DFT results

When the C11b WSi2(110) / 7 atomic planes of N-terminated rock-salt TaN(111) / C11b WSi2(110) junction (listed from the bottom up, matched at 3:7:3 surface cells, strained by up to 3.4%, each crystal's close-packed rows turned from the last one's by 19° then 19°) is calculated with r2SCAN meta-GGA (remark: an idealized interface; a layer is distorted or partly rebuilt), the net charge per unit area of the upper WSi₂ from Bader analysis is 8.0 e/nm².